First-principles data

dissociation step *CCHCHC(C)CC → *CCHCHC(C)C + *C on the (211) facet of Ir | harmonic transition-state theory on rev-vdW-DF2 (remark: this method missed its lab check on barriers) | log10 of the forward rate constant in s⁻¹ (200 °C): -5.8 | log10 of the forward rate constant in s⁻¹ (300 °C): -2.5 | log10 of the forward rate constant in s⁻¹ (400 °C): -0.2 | log10 of the backward rate constant in s⁻¹ (300 °C, per site at unit coverages): -4.6
a-InGaZnO₄ (low density, 4.75 g/cc), Zn atom (bonded to 4 O; 3.29 Å from the defect) at an O vacancy holding one H (charge +1; as H on metal; the missing O was bonded to 2 In and 1 Ga; nearest metals Ga at 1.8 Å, In at 2.3 Å, In at 2.4 Å, Ga at 3.3 Å and Zn at 3.4 Å) | LAK on r²SCAN geometries (remark: such values missed their lab check; a learned potential made the glass) | quadrupole coupling C_Q of ⁶⁷Zn: 34.2 MHz
atomic F adsorbed on GaN(0001), with three Cl for every four top Ga atoms, coverage 0.95 per nm², reacted: on 1 Ga, Cl came loose from the slab, and in the surface 5 Ga-Cl bonds opened and 3 Ga-Cl bonds formed | r²SCAN+rVV10 (remark: not checked against measurements; the slab has an unscreened polarization field; other products may be lower) | reactive adsorption energy from the gas (negative if exothermic): -2.63 eV
pair of neutral Li and Ga atoms in vacuum, lowest-energy state found, ratio of the interatomic potential to the unscreened nuclear repulsion | scalar-relativistic r²SCAN (remark: not checked against measurements) | screening function (0.3 Å apart): 0.173 | screening function (0.35 Å apart): 0.139 | screening function (0.4 Å apart): 0.114 | screening function (0.45 Å apart): 0.0957 | screening function (0.5 Å apart): 0.0806 | screening function (0.6 Å apart): 0.0567
Nb₂Se₃ in P2₁/m, r2SCAN-relaxed structure, b < a < c | r²SCAN with spin–orbit coupling + Boltzmann transport with a constant mean free path (remark: the same calculation in r2SCAN missed its lab check; so anisotropic that a polycrystal's value can lie far from the mean) | apparent carrier density from the size of the mean Hall coefficient at 295 K: 3.43 ×10²² cm⁻³ | Hall mobility at 295 K per nm of mean free path: 0.378 cm²/(V s)
non-crystalline In–Ga–Zn oxide with [In]:[Ga]:[Zn] = 4:2:3, In atom (neighbours O at 2.05, 2.14, 2.14 and 2.29 Å; nearest metal Ga at 3.18 Å; 1.88 Å from the defect) with the most spin in its sphere at an O vacancy (charge +1; the missing O was bonded to 3 In; nearest metals In at 1.9 Å, In at 2.2 Å, In at 2.3 Å, Ga at 3.0 Å and Zn at 3.1 Å) | LAK on r²SCAN geometries (remark: a learned potential made the glass; it may ionize in a larger cell; this form is never the stable one in HSE06) | net s spin on the atom (in its PAW sphere): 0.076 electrons | net p spin on the atom (in its PAW sphere): 0.069 electrons | net d spin on the atom (in its PAW sphere): 0.006 electrons
wz-AlN:Ca,Ta with 25% Ca and 12.5% Ta as percentages of all cation sites, zero external stress, random alloy modelled by one Al₃₀Ca₁₂Ta₆N₄₈ SQS | HSE (remark: the same calculation in r2SCAN+rVV10 missed its lab check) | optical permittivity perpendicular to c: 4.80 | optical permittivity along c: 4.97
180° domain wall on the (010) plane of Pca2_1 ZrO₂, tetragonal pattern unchanged across the wall, polar layers lined up, nonpolar axes a and b strained by 0% and +3%, respectively | LDA on r²SCAN+rVV10 geometries (remark: not checked against measurements) | wall energy: 272.8 mJ/m² | barrier for the whole wall to move one step (with oxygen staying in its cation tetrahedron): 40.9 mJ/m²
Ge(100)-(2×1):H with one H per dimer atom, etch step (*Ge)2(*GeH)GeH + HF(g) → (*Ge)2(*GeH)GeF + H2(g) (HF replacing H), 1.28 nm² surface cell | r²SCAN+rVV10 | zero-point correction to the activation barrier (from the adsorbed state): -0.09 eV | zero-point correction to the transition-state energy (relative to the separated reactants): -0.05 eV | zero-point correction to the adsorption energy before reaction: 0.04 eV | zero-point correction to the reaction energy (from the separated reactants to the separated products): -0.12 eV
Cl/Al₃Ti(110) adlayer system with atomic Cl on the Al termination, surface cell area 1.4 nm² | optB88-vdW//rev-vdW-DF2 (remark: not checked against measurements; the surface itself rearranges; at best metastable in rev-vdW-DF2; may be far too high, as forms that rebuild the surface were set aside) | mean formation energy per adsorbate (8.6 per nm², against Cl2(g)): -2.31 eV
aqueous oxidation of the Si-Si bond of Si(GeH3)2(OH)-SiH3 (a cluster model of SiGe) by peracetic acid, 3 additional explicit water molecules, 1 M etchant, stepwise oxidation | ωB97M-V/C-PCM//B3LYP-D4 (remark: this method missed its lab check) | Gibbs energy barrier at 25 °C (largest rise from the reactants or any minimum reached first): 102.3 kJ/mol | log10 of the Eyring rate per bond in s⁻¹ (25 °C, 1 mol/L of etchant): -5.1
AlHI adsorbate on the Al/Co-terminated CoAl(110) facet | rev-vdW-DF2 (remark: some starts fell apart, so it may be short-lived) | net Bader charge on the adsorbate: 0.54 e | work function change on adsorption (one adsorbate per 0.91 nm²): 0.16 eV | highest harmonic wavenumber of the adsorbate: 1763 cm-1
gas-phase reaction TeH(nPr) → TeH + nPr | a collision-limit estimate on PBE0-D3(BJ) (remark: not checked against measurements; spin-orbit coupling is treated only roughly) | log10 of an upper bound on the high-pressure rate constant in s⁻¹ (200 °C): -5.3 | log10 of an upper bound on the high-pressure rate constant in s⁻¹ (300 °C): -1.2 | log10 of an upper bound on the high-pressure rate constant in s⁻¹ (400 °C): 1.6
HCl_ad → Cl_ad + H_ad on MoSi₂(112) (tetragonal, Si termination, preadsorbed N at 9.7 nm⁻²), surface cell area 1.24 nm² | RPBE//rev-vdW-DF2 (remark: not checked against measurements; the surface itself rearranges; an adsorbed state may be short-lived; only a state on top of the layer, and a chemisorbed one may have been missed; the layer rearranges into a lower form than its reference; the layer has a lower arrangement that the search missed; may include a further rebuilding of the surface) | reaction energy (each species adsorbed separately): -1.91 eV
first intermediate of Si-N bond cleavage by HF in the silicon nitride cluster model Si(NH₂)₂(OH)-NH₂ in water, 3 further explicit waters, etchant at 1 mol/L, associative path; at this point: adduct | ωB97M-V/SMD//B3LYP-D4 | Si-N Wiberg bond order (bond to the leaving group): 0.74 | intrinsic atomic orbital charge on the central Si: 1.82 e | intrinsic atomic orbital charge on the leaving N: -1.01 e | Si-F Wiberg bond order (new bond): 0.49
4-layer stack of BN in Ab Bc Ab Ba stacking, stacking sequence read from the bottom up, capital letters denote anions | r²SCAN+rVV10 | lattice constant (fixed at the lone layer's): 2.498 Å